BaHOBr [Pnma], (010) surface, 4.3 Å film
functional: HSEsol+SOC
calculated smallest direct gap: 5.394 eV

ordered In$_{0.4}$Ga$_{0.6}$P(100) slab [#119], 4.0-Å-thick slab
functional: HSE06
calculated smallest direct gap: 2.259 eV
measured: In0.4Ga0.6P (alloy, F-43m): band gap = 1.85 eV (approximate; 30-35 nm film made by In ion implantation of GaP(111) and annealing)

Ag$_2$PdO$_2$ [#71]
functional: HSE06
calculated smallest direct gap: 2.261 eV

Cs2BaI4 [C2/m]
functional: SG4
calculated smallest direct gap: 3.617 eV